{"formula": "In3Se", "sg": "R-3m", "xc": "N12", "average DOS within approximately ±0.4 eV of the Fermi level [states/eV per atom]": 0.398}
{"formula": "ScPd5As", "sg": "P4/mmm", "case": "Ga substituting for As, 1 in 4", "xc": "DFT-r2SCAN", "average DOS within approximately ±0.4 eV of the Fermi level [states/eV per atom]": 0.196}
{"formula": "TiRh3", "sg": "Pm-3m", "case": "Mo substituting for Ti, 1 in 8", "xc": "DFT-PBEsol", "average DOS within approximately ±0.4 eV of the Fermi level [states/eV per atom]": 0.804}
{"formula": "Ba4RhO6", "sg": "I4/mmm", "case": "neutral O monovacancy (next to 2 Rh), calculated in a cell of 33 atoms", "xc": "DFT-PBEsol", "average DOS within approximately ±0.4 eV of the Fermi level [states/eV per atom]": 0.385}
{"formula": "Sc2Hf2N3", "sg": "P-1", "case": "neutral Hf monovacancy, calculated in a cell of 28 atoms", "xc": "DFT-PBEsol", "average DOS within approximately ±0.4 eV of the Fermi level [states/eV per atom]": 0.343}
{"formula": "LaYNi4Sn2", "sg": "P-6m2", "xc": "DFT-r2SCAN", "average DOS within approximately ±0.4 eV of the Fermi level [states/eV per atom]": 0.688}
{"formula": "Ti2Ag", "sg": "I4/mmm", "case": "substitutional Ta impurity at the Ag site, 1 out of 9", "xc": "r2SCAN+SOC", "average DOS within approximately ±0.4 eV of the Fermi level [states/eV per atom]": 0.751}
{"formula": "MgPtP", "sg": "Pmc2_1", "xc": "r2SCAN+SOC", "average DOS within approximately ±0.4 eV of the Fermi level [states/eV per atom]": 0.207}
{"formula": "ScV4Al8", "sg": "I4/mmm", "case": "substitutional Si impurity at the Al site (10-fold site), 1 out of 16", "xc": "DFT (LDA)", "average DOS within approximately ±0.4 eV of the Fermi level [states/eV per atom]": 0.685}
{"formula": "V2Mo2Ge3Si5", "sg": "Amm2", "xc": "DFT-HSE06", "average DOS within approximately ±0.4 eV of the Fermi level [states/eV per atom]": 0.291}
{"formula": "BaRhPdBi2", "sg": "P-1", "xc": "DFT-r2SCAN", "average DOS within approximately ±0.4 eV of the Fermi level [states/eV per atom]": 0.571}
{"formula": "NbNiAs", "sg": "Pnma", "xc": "DFT-r2SCAN", "average DOS within approximately ±0.4 eV of the Fermi level [states/eV per atom]": 0.368}